First-principles data

## MoAgCuTe₄ (space group P222)
r2SCAN+rVV10 results
density: 6.144 g/cm³
mean distance to the nearest neighbour: 2.586 Å
mean distance from Cu to its 6 nearest neighbours: 2.667 Å
mean distance from Ag to its 6 nearest neighbours: 2.834 Å

## Au₂Ni₂Co₂Mn₂N (space group Fmmm)
DFT-PBEsol results
density: 11.93 g/cm³
mean distance to the nearest neighbour: 2.075 Å
lattice constant a: 7.389 Å
lattice constant b: 7.439 Å
lattice constant c: 7.626 Å
mean distance from Ni to its nearest neighbour: 1.958 Å